Computed values

180° wall between polar domains on the (10-10) plane of wurtzite Al0.833Lu0.167N, the zigzag inversion boundary IDB*, one random arrangement of 216 sites / r2SCAN+rVV10 / single-domain lattice constant a: 3.206 Å / unit-cell parameter c in the single-domain state: 5.055 Å
Ga,Nb-codoped polar orthorhombic HfO2 (Pca2₁) with 12.5% Ga and 12.5% Nb on the cation sites, stress-free, one quasi-random Hf24Ga4Nb4O64 cell / r2SCAN+rVV10 (remark: not checked against measurements) / a: 5.257 Å / lattice constant b: 4.961 Å / c-axis lattice parameter: 5.011 Å
anatase-phase TiO2 in which 2 Ga and 1 Mo replace Ti atoms in a cell of 16 formula units, lowest arrangement found, stress-free, space group P-4m2, the ideal anatase cell's axes a ≤ b / GGA-PBEsol (remark: not checked against measurements) / lattice constant a: 3.764 Å / lattice parameter b: 3.764 Å / c-axis lattice constant: 9.659 Å / cell volume divided by the number of formula units: 34.22 Å³
polar orthorhombic (Pca21) Hf0.5Zr0.5O2 with Ca on 6.25% of the cation sites and Nb on 12.5% of the cation sites, stress-free, one quasi-random Hf13Zr13Nb4Ca2O64 cell / LDA (remark: not checked against measurements) / a: 5.200 Å / lattice constant b: 4.990 Å / c-axis lattice parameter: 5.020 Å
polar orthorhombic (Pca21) HfO2 with Ce on 6.25% of the cation sites, (001) film at +2% biaxial strain, one quasi-random Hf30Ce2O64 cell / LDA (remark: not checked against measurements) / a: 5.304 Å / lattice constant b: 5.106 Å / c-axis lattice parameter: 4.960 Å
GaN, layered hexagonal, buckling suppressed by constraint, In dopant on 33.3% of cation sites, clamped to the wurtzite phase's (0001) plane at +1% biaxial strain, one quasi-random Ga32In16N48 cell / GGA-PBEsol (remark: not checked against measurements) / a: 3.332 Å / c-axis lattice parameter: 5.174 Å
polar o-Hf0.5Zr0.5O2 with 6.25% of the cations replaced by Zn and 3.12% of the O sites left vacant as compensation, stress-free, one quasi-random Hf15Zr15Zn2O62 cell / r²SCAN (remark: not checked against measurements) / a: 5.242 Å / lattice constant b: 5.055 Å / c-axis lattice parameter: 5.094 Å
GaN, layered hexagonal, buckling suppressed by constraint, Yb dopant on 25% of cation sites, stress-free, one quasi-random Ga36Yb12N48 cell / GGA-PBEsol (remark: not checked against measurements) / a: 3.469 Å / c-axis lattice parameter: 4.692 Å
zinc blende Zn0.67Mg0.33O with Na on 4.17% of the cation sites and compensating vacancies on 2.08% of the O sites, stress-free, one quasi-random Zn30Mg16Na2O47 cell / GGA-PBEsol (remark: not checked against measurements) / a: 4.577 Å
wurtzite-structure Al0.75Sc0.25N containing 8.33 at.% zinc and 8.33 at.% titanium relative to total cations, stress-free, one quasi-random Al28Sc12Ti4Zn4N48 cell / GGA-PBEsol (remark: not checked against measurements) / a: 3.261 Å / c-axis lattice parameter: 4.985 Å
perovskite polymorph of SrTiO3, (111) film clamped to the lattice of LaNiO3, space group C2/m, pseudocubic axes a ≤ b ≤ c / LDA (remark: not checked against measurements) / lattice constant a: 3.802 Å / lattice parameter b: 3.822 Å / c-axis lattice constant: 3.822 Å / cell volume divided by the number of formula units: 55.46 Å³ / average bond angle at the anions bridging octahedra: 168.3 ° / maximum absolute deviation of the lattice angles α, β, γ from 90°: 1.9 °
LuNi2Ge2 [I4/mmm] / r²SCAN / lattice constant a: 3.983 Å / c-axis lattice parameter: 9.716 Å